Simulation summary

| crystal | space group | case | functional | remark | result |
|---|---|---|---|---|---|
| lithium tetracyanoborate | P-43m, #215 | Ga_{B}, 1 in 4 | DFT (PBEsol) | - | substitution energy 1.35 eV |
| yttrium pentaphosphide | P21/m, #11 | Ca_{Y}, 1 in 6 | r2SCAN meta-GGA | - | substitution energy 1.44 eV |
| silver palladium oxide (Ag2PdO2) | C2/m, #12 | - | GW (G0W0 from r²SCAN) | - | calculated band gap 0.93 eV |
| VTe2H | R3m, #160 | Vac_{V}^×, 28-atom cell | DFT-LDA | doubtful | net spin moment of the cell 0.003 μB; largest spin moment on one atom 0.000 μB |
| barium gallium aluminum telluride (BaGaAlTe4) | - | (100)-oriented slab, about 8 Å thick (on the ordered crystal's own axes), with S for the outermost Te | HSEsol | - | calculated band gap 2.98 eV |
| magnesium arsenide (Mg4As3) | I-43d, #220 | Pb_{Mg}, 1 in 16 | r2SCAN meta-GGA | - | lattice constant a 8.223 Å; mean distance from the doped site to its 9 nearest neighbours 3.009 Å; change in volume per atom 2.482 % |
| Pd-Au-In compound Pd7AuIn4 | Cm, #8 | far pair | r2SCAN meta-GGA | - | lattice constant a 11.38 Å; lattice constant b 8.460 Å; lattice constant c 10.03 Å; shortest distance between the two Au atoms 4.068 Å |
| MgPb5SSe5 | P2/m, #10 | As_{Se} (next to 6 Pb), 1 in 10 | HSE06 hybrid DFT | - | substitution energy 1.74 eV |
| La-Pt-Mg compound La2Pt2Mg | P4/mbm, #127 | - | DFT (PBEsol) | - | reflectance at 589 nm 48.07 %; refractive index at 589 nm 2.359; extinction coefficient at 589 nm 2.624; refractive index at 193 nm 1.143; extinction coefficient at 193 nm 2.074 |
| Ti4GaS8 | F-43m | (001) surface, 14.8 Å film | DFT-LDA | - | work function 5.07 eV |
| Mg-Rh-Au compound Mg2RhAu | Fm-3m, #225 | - | DFT (PBEsol) | - | density of states within about 0.2 eV of the Fermi level 0.486 states/eV per atom; mean Fermi velocity 5.982 10⁵ m/s |
| vanadium gallium carbide (V2GaC) | P63/mmc, #194 | - | BEEF-vdW | - | density of states within about 0.4 eV of the Fermi level 0.592 states/eV per atom |
| ordered ZrSi0.25Ge1.75 | Cm, #8 | - | SevenNet-l3i5 (machine-learned potential) | - | shear modulus (Hill average) 49.57 GPa; Young's modulus (Hill average) 129.1 GPa; highest zone-centre vibration of the computed cell 266.5 cm⁻¹; energy of mixing from ZrSi2 and ZrGe2 in the Cmcm structure 9.475 meV/atom; Poisson's ratio (Hill average) 0.302; longitudinal speed of sound in a polycrystal 5.078 km/s |
| Ga2Al2BP5 | Cm, #8 | - | HSE06 hybrid DFT | doubtful: it includes the strain energy of another functional's geometry | energy of mixing from Ga2Al3P5 and Ga2B3P5 in the Cm structure 61.27 meV/atom |
| calcium palladium indium germanide (Ca3PdIn3Ge2) | P31m, #157 | V_{In}^×, 27-atom cell, from the pure elements | DFT (PBEsol) | - | formation energy 1.64 eV |
| YPd2ZnGa2 | P-3m1 | - | PET-OMat-S (machine-learned potential) | - | bulk modulus 96 GPa |